a learned potential (on structures that it relaxed and DFT didn't) predicts that calcite-type VBO3 (space group R-3c) (ion: H, by: interstitial, directions: 1) has a MLIP migration barrier of interstitial H along the lowest-energy path of 0.878 eV.
PBEsol gives Sb3 Se1 Zr5 (space group P6_3/mcm) a mean atomic volume of 21 A^3/atom.
HSE06 predicts that Cs2HfO3 (space group Cmcm) has a formation energy from the elements of -2.5 eV per atom.
r2SCAN gives Co4Ni3 (space group R-3m) a mean energy for a set of vacant lattice sites of 1.73 eV.
r2SCAN predicts that the (10-10) surface of rhombohedral BaTiO3 (space group R3m) has an E_surf of 1.0 J/m^2.
r2SCAN gives the (110) surface of Ge1 Nb1 Zr1 (space group Pnma) a work function φ of 3.8 eV.
HSEsol gives Br24 Cl12 Cs12 Hg1 Pb11 (space group C2/m) a magnetic moment per atom of 0.0 μ_B/atom.
r²SCAN, harmonic predicts that C16 Hf7 N32 Ti1 (space group C2) has a min ω_opt(Γ) (r2SCAN, < 0 if imaginary) of 56 1/cm, a frequency of the top phonon branch at Γ at the r2SCAN level, ignoring LO-TO splitting of 2308 1/cm, a minimum r2SCAN phonon frequency at cell-doubling zone-boundary points (negative if imaginary) of 23 1/cm, a largest imaginary phonon frequency (r2SCAN, given as negative, 0 if none) of 0 1/cm, a max. phonon freq. (r2SCAN) of 2308 1/cm and a mean vibrational frequency from the r²SCAN functional of 607 1/cm.
r2SCAN gives the (20-1) surface of Al1 Ca1 Mg11 (space group C2/m) an E_surf of 0.8 J/m^2.
HSE06 gives Mg1 Nb2 O4 (space group Pbcm) a mean atomic volume of 11 A^3/atom.
PBEsol predicts that the (001) surface of CeMgSn (space group Pnma) has a work function φ of 2.9 eV.
r²SCAN+U gives zircon-type LuCrO4 a bulk modulus K of 149 GPa.
r2SCAN predicts that Ga3 In28 O48 Sb1 (space group P-1) has a G-modulus of 65 GPa and a Young's modulus of 173 GPa.
r2SCAN gives Ge1 Mn2 Pt5 (space group Cmmm) a calculated band-gap energy of 0.0 eV.
r2SCAN predicts that the (010) surface of Ga3 Mg1 Tb1 (space group Cmcm) has an E_surf of 0.8 J/m^2.
DD-r²SCANH with spin-orbit coupling predicts that ZnBeSi2N4 (space group Pc) has a calculated band-gap energy of 6.9 eV.
r2SCAN gives C5 Ca4 Ni3 (space group C2/m) a magnetic moment per atom of 0.0 μ_B/atom.
r2SCAN gives niobium gallium carbide MAX phase a formation energy from the elements of -0.6 eV per atom.
HSE06 gives Ag8Ga7CrO16 (space group R-3m) a magnetic moment per atom of 0.0 μ_B/atom.
r²SCAN+rVV10 predicts that Ba2 Cu1 O4 (space group I4/mmm) has an elongation of the crystal's equilibrium form of 1, a flatness of the equilibrium crystal habit of 1.62, a surface area fraction of the dominant form on the equilibrium crystal shape of 40 %, a weighted surface energy of the Wulff shape of 0.795 J/m^2, a formation energy at a particle size of 5 nm of -1.913 eV per atom and a sphericity Ψ of the equilibrium particle shape of 0.88.
BEEF-vdW against the same mixture relaxed again gives Ge2 Sb2 Se5 (space group P-3m1) (compare: mixture) (remark: relaxed again to a volume 10% larger than its try's) a BEEF-vdW energy relative to the mixture of competing phases of 23 meV per atom.
r2SCAN gives a neutral Cr vacancy in Ba3Cr2S6 (space group R-3c) a ΔM_tot per vacancy of 3.44 Bohr magnetons.
r2SCAN gives HfTa3Si2 (space group Fmm2) a G-modulus of 130 GPa and a Young's modulus of 323 GPa.
r2SCAN predicts that the (110) surface of As1 S1 Sc1 (space group P4/nmm) has a work function φ of 4.5 eV.
the study of adsorption in HSE06 (starting from r²SCAN's structures) predicts that the (010) surface of Ge1 Si1 Ti1 (space group Cmcm) has an Ead of H using HSE06 of 0.051 eV.
r²SCANh predicts that Bi3 In1 O36 Ta12 (space group Cm) has a calculated band-gap energy of 4.2 eV.
HSE06 gives KCdI3 (space group Pnma) a calculated direct band gap of 3.31 eV, a volumetric mass density of 4.55 g cm⁻³ and a decomposition energy ΔEd (compound minus competing phases) of 31 meV per atom.
r2SCAN predicts that La10 O3 Si8 (space group P6/mmm) has a magnetic moment per atom of 0.0 μ_B/atom.
r²SCAN+rVV10 gives Bi5 Na1 O18 Ta4 (space group Cm) a DOS effective mass of electrons mde of 1.92 m_0, a m*_DOS,h of 3.95 m_0, a smallest vertical gap to the next band up among states near the conduction band edge of 0.00 eV, a smallest principal value of the conduction-band effective mass tensor of 0.52 m_0, a splitting between the spin-up and spin-down conduction band minima of 0.00 eV and an interband spacing to the next-higher band at the electron band edge of 0.02 eV.
a hydrogen-like model (on r²SCAN's band mass) gives the Na interstitial in NiAs-type barium oxide (remark: a hydrogen-like estimate) a position of the defect's donor level below E_CBM of 0.02 eV and an ionisation energy of the defect's deepest level with respect to the closer band edge of 0.02 eV.
r2SCAN predicts that Cu2 Li5 Si2 (space group P-3m1) has a volumetric mass density of 3.01 g cm⁻³, a decomposition energy ΔEd (compound minus competing phases) of -19 meV per atom, an energy of cohesion of 3.06 eV per atom and a total density of states (TDOS) at EF of 0.13 per eV per atom.
HSE06 predicts that Ag1 As1 O3 (space group R-3) (remark: or more) has a min[E_CB2(k) − E_CB1(k)] for k near the CBM (HSE06) of 3 eV.